Calculated properties

| compound | symmetry | system | functional | remark | result |
|---|---|---|---|---|---|
| orthorhombic Ag$_3$Sn | - | +2% biaxial strain parallel to (001) | DFT (r2SCAN) | - | density of states within about 0.2 eV of the Fermi level 0.238 states/eV per atom; mean in-plane stress, positive in tension 2.006 GPa |
| Sc$_2$ZrGaC | P4/mmm | - | r2SCAN+D3(BJ)-ATM | - | density of states within about 0.2 eV of the Fermi level 0.372 states/eV per atom |
| Ge2O | P-3m1 | - | DFT (PBEsol) | doubtful: it relaxed to a cell whose proportions differ from the given one's by over 8% | density of states within about 0.2 eV of the Fermi level 0.365 states/eV per atom; mean Fermi velocity 9.618 10⁵ m/s |
| BaCaZn$_2$In$_2$ | P$\bar{3}$m1 | - | DFT (LDA) | - | density of states within about 0.2 eV of the Fermi level 0.452 states/eV per atom |
| WRu$_3$In$_2$ | P4/mmm | - | DFT (PBEsol) | - | density of states within about 0.2 eV of the Fermi level 0.639 states/eV per atom; shear modulus (Hill average) 74.52 GPa; Young's modulus (Hill average) 200.3 GPa; elastic constant C11 265.7 GPa; elastic constant C12 202.9 GPa; elastic constant C13 178.1 GPa |
| RuB$_2$ | Pmmn | -1% biaxial strain parallel to (100) | vdW-DF-cx | - | density of states within about 0.2 eV of the Fermi level 0.228 states/eV per atom; energy relative to the unstrained cell 3.852 meV/atom; mean in-plane stress, positive in tension -6.663 GPa |
| MoIr$_5$ | Cmmm | at 4 GPa | HSE12s | - | density of states within about 0.2 eV of the Fermi level 0.480 states/eV per atom |
| C15 NbCr2 | Fd-3m | +0.8% uniaxial strain along [001] | LAK | - | density of states within about 0.2 eV of the Fermi level 0.919 states/eV per atom; energy relative to the unstrained cell 0.375 meV/atom; uniaxial stress, positive in tension 1.098 GPa |